Computed values

DFT-r2SCAN gives hexagonal VIr₃ (space group P6₃/mmc) a lattice constant a of 5.425 Å, a lattice constant c of 4.324 Å, a density of 18.91 g/cm³, a mean distance to the nearest neighbour of 2.665 Å and a mean distance from V to its 12 nearest neighbours of 2.689 Å. DFT-r2SCAN gives tetragonal ordered Hf₀.₅Zr₀.₅Pt (space group P4mm) a lattice constant a of 3.570 Å, a lattice constant c of 6.005 Å, a density of 14.32 g/cm³, a mean distance to the nearest neighbour of 2.730 Å and a mean distance from Pt to its 14 nearest neighbours of 3.120 Å.